First-principles data

Formula & System & Method & Remark & Result \\
\hline
clean W(110) & reaction HfCp(NMe2)3 → Hf(C5H5)(NMe2)2* + NMe2* (HfCp(NMe2)3 = (cyclopentadienyl)tris(dimethylamido)hafnium) at a full inhibitor layer of butylamine (bound by BuNH2 → C4H10N* + ½ H2; 6.1 per nm²), less one molecule per cell,, 1.48 nm² slab cell, gas phase at 10 Pa & transition-state theory on rev-vdW-DF2//r²SCAN+rVV10 & not checked against measurements; from a constrained structure, not a true saddle; the final products' energy is unknown; with estimated vibrations & log10 of the net rate per site in s⁻¹, ignoring competing reactions (150 °C) -91.8; log10 of the net rate per site in s⁻¹, ignoring competing reactions (250 °C) -75.6; log10 of the net rate per site in s⁻¹, ignoring competing reactions (350 °C) -64.6 \\
a-SiO$_{2}$ with a surface OH coverage of 4.1 per nm² & reaction O-H* + ZrCp(NMe2)3 → O-Zr(NMe2)3* + CpH (ZrCp(NMe2)3 = (cyclopentadienyl)tris(dimethylamido)zirconium), 1.45 nm² slab cell, gas phase at 10 Pa & transition-state theory on HSE06-D3(BJ)//r²SCAN+rVV10 & r2SCAN+rVV10 missed its lab check on sticking probabilities; a lower path may exist; includes a surface proton's move; one patch of a glass that a learned potential made; the saddle may be that of another motion; the slab has a lower form; with estimated vibrations & log10 of the net rate per site in s⁻¹, ignoring competing reactions (150 °C) -8.7; log10 of the net rate per site in s⁻¹, ignoring competing reactions (250 °C) -8.4; log10 of the net rate per site in s⁻¹, ignoring competing reactions (350 °C) -8.2; log10 of the net rate per site in s⁻¹, ignoring competing reactions (450 °C) -8.0 \\
a-Al$_{2}$O$_{3}$ with a surface OH coverage of 7.2 per nm² & reaction O-H* + MoCl5 → O-MoCl4* + HCl at a full inhibitor layer of pyrrole (bound by pyrrole + OH* → C4H4N* + H2O; 2.7 per nm²), less one molecule per cell,, 1.11 nm² slab cell, gas phase at 10 Pa & transition-state theory on r²SCAN+rVV10 & not checked against measurements; an unconfirmed saddle; one patch of a glass that a learned potential made; the separated products may be too high; the slab has a lower form; with estimated vibrations & log10 of the net rate per site in s⁻¹, ignoring competing reactions (250 °C) 4.1; log10 of the net rate per site in s⁻¹, ignoring competing reactions (400 °C) 4.1; log10 of the net rate per site in s⁻¹, ignoring competing reactions (550 °C) 4.0 \\
clean Ru(0001) & reaction TiCl4 → TiCl3* + Cl* at a full inhibitor layer of bis(dimethylamino)dimethylsilane (bound by SiMe2(NMe2)2 → SiC6H17N2* + ½ H2; 1.9 per nm²), 1.57 nm² slab cell, gas phase at 10 Pa & transition-state theory on r²SCAN+rVV10 & not checked against measurements; from a constrained structure, not a true saddle; the adsorbed precursor is ionized, so this holds only at about one per cell; the inhibitors move aside, over an unknown barrier; the product can fall back, so it assumes a further step that takes 1 s; the rate leaves out the wait in a deeper state, so may be far too fast; the top may be a constrained point on the way into the layer; with estimated vibrations & log10 of the net rate per site in s⁻¹, ignoring competing reactions (150 °C) 4.3; log10 of the net rate per site in s⁻¹, ignoring competing reactions (250 °C) 4.2; log10 of the net rate per site in s⁻¹, ignoring competing reactions (350 °C) 3.0 \\
clean TiN(100) surface & reaction C6H9* + H2 → hexyne + H* at a full inhibitor layer of 3-hexyne (bound by hexyne → C6H9* + ½ H2; 2.8 per nm²), 1.78 nm² slab cell, gas phase at 10 Pa & transition-state theory on optB88-vdW//r²SCAN+rVV10 & r2SCAN+rVV10 missed its lab check on layers' densities and losses; the loss may only thin the layer & log10 of the net rate per site in s⁻¹, ignoring competing reactions (150 °C) -3.6; log10 of the net rate per site in s⁻¹, ignoring competing reactions (250 °C) -2.3; log10 of the net rate per site in s⁻¹, ignoring competing reactions (350 °C) -1.6; log10 of the net rate per site in s⁻¹, ignoring competing reactions (450 °C) -1.0 \\
amorphous Si$_{3}$N$_{4}$ with surface densities of 4.3 NH$_{2}$ and 4.3 NH per nm² & reaction [C5H7O2]* + MoO2Cl2 → Cl* + [C5H7O2]MoO2Cl at a full inhibitor layer of acetylacetone (enol) (bound by Hacac + NH2* → C5H7O2* + NH3; 3.4 per nm²), less one molecule per cell,, 1.16 nm² slab cell, gas phase at 10 Pa & transition-state theory on HSE06-D3(BJ)//r²SCAN+rVV10 & not checked against measurements; its edge-sharing tetrahedra may be unusually reactive; one patch of a glass that a learned potential made; the slab has a lower form; with estimated vibrations & log10 of the net rate per site in s⁻¹, ignoring competing reactions (250 °C) -18.7; log10 of the net rate per site in s⁻¹, ignoring competing reactions (400 °C) -14.8; log10 of the net rate per site in s⁻¹, ignoring competing reactions (550 °C) -12.4 \\
bare Cu(111) & reaction CHO2* → H* + CO2 at a full inhibitor layer of HCOOH (bound by HCOOH → CHO2* + ½ H2; 6.7 per nm²), 1.48 nm² cell & transition-state theory on r²SCAN+rVV10 & this method missed its lab check on layers' densities and losses; a higher saddle may lie on the way; other bonds change too & log10 of the net rate per site in s⁻¹, ignoring competing reactions (150 °C) 3.9; log10 of the net rate per site in s⁻¹, ignoring competing reactions (250 °C) 5.8; log10 of the net rate per site in s⁻¹, ignoring competing reactions (350 °C) 7.1; log10 of the net rate per site in s⁻¹, ignoring competing reactions (450 °C) 8.0 \\
a-HfO$_{2}$ with a surface OH coverage of 6.7 per nm² & reaction Hf(NMe2)4 → HfC8H24N4(H)* (in which the surface's O-H bond parts, with what it took from the surface in brackets; Hf(NMe2)4 = tetrakis(dimethylamido)hafnium) at a full inhibitor layer of hexamethyldisilazane (bound by SiMe3(NHSiMe3) + H* → SiC3H9* + SiC3H11N; 2.5 per nm²), 1.19 nm² slab cell, gas phase at 10 Pa & transition-state theory on ωB97M-V//r²SCAN+rVV10 & not checked against measurements; a product has no bond to the surface, and might desorb; one patch of a glass that a learned potential made; the product can fall back, so it assumes a further step that takes 1 s; with estimated vibrations & log10 of the net rate per site in s⁻¹, ignoring competing reactions (150 °C) -12.0; log10 of the net rate per site in s⁻¹, ignoring competing reactions (250 °C) -13.7; log10 of the net rate per site in s⁻¹, ignoring competing reactions (350 °C) -14.8 \\
hydroxylated m-ZrO$_{2}$($\bar{1}$11) with 4.5 × 10¹⁴ bridging OH/cm² & reaction C5H7O2* + H2 → Hacac + H* at a full inhibitor layer of acetylacetone (enol) (bound by Hacac + OH* → C5H7O2* + H2O; 3.0 per nm²), 1.33 nm² slab cell, gas phase at 10 Pa & transition-state theory on rev-vdW-DF2//r²SCAN+rVV10 & r2SCAN+rVV10 missed its lab check on layers' densities and losses; the loss may only thin the layer & log10 of the net rate per site in s⁻¹, ignoring competing reactions (150 °C) -23.8; log10 of the net rate per site in s⁻¹, ignoring competing reactions (250 °C) -18.6; log10 of the net rate per site in s⁻¹, ignoring competing reactions (350 °C) -15.1; log10 of the net rate per site in s⁻¹, ignoring competing reactions (450 °C) -12.6 \\